bare Mo(110) slab, reaction Et2S2 → C2H5S* + C2H5S* (Et2S2 = diethyl disulfide), 1.12 nm² cell, gas at 10 Pa by transition-state theory on optB88-vdW//r²SCAN+rVV10 (remark: r2SCAN+rVV10 missed its lab check on sticking probabilities; an upper limit; no saddle was found) → decadic logarithm of the reaction probability per incident molecule at 250 °C 0.0